First-principles data

With DFT (r2SCAN), we obtain for a neutral C interstitial in Ti5Ru6Al (space group Immm) (24-atom cell) a largest displacement magnitude among host-lattice atoms of 0.304 angstrom.
With DFT (r2SCAN), we obtain for the In_i^{×} defect in InAu2Ba (space group #166) (32-site supercell) a largest displacement magnitude among host-lattice atoms of 1.474 angstrom.
With DFT (r2SCAN), we obtain for the O_i^{×} defect in SnIn5Y2 (space group #55) (32-site supercell) a largest displacement magnitude among host-lattice atoms of 0.326 angstrom.
With r2SCAN+D3(BJ), we obtain for a neutral N interstitial in ScHf3Te8 (space group C2/m) (24-atom cell) a largest displacement magnitude among host-lattice atoms of 0.578 angstrom.
With hybrid DFT (HSE06), we obtain for a neutral H interstitial in RbBe2F5 (space group C2) (32-atom cell) a largest displacement magnitude among host-lattice atoms of 0.338 angstrom.
With DFT (r2SCAN), we obtain for a neutral H interstitial in Ta6CoSn2 (space group P31m) (27-atom cell) a largest displacement magnitude among host-lattice atoms of 0.059 angstrom.
With hybrid DFT (HSE06), we obtain for the H_i^{×} defect in ThCs2Br5I (space group #107) (36-site supercell) a largest displacement magnitude among host-lattice atoms of 0.234 angstrom.
With DFT (r2SCAN), we obtain for the Sc_i^{×} defect in WSc2Ba3O9 (space group #164) (30-site supercell) (remark: doubtful: the result may have an error that comes from the set-up or the analysis) a largest displacement magnitude among host-lattice atoms of 2.109 angstrom.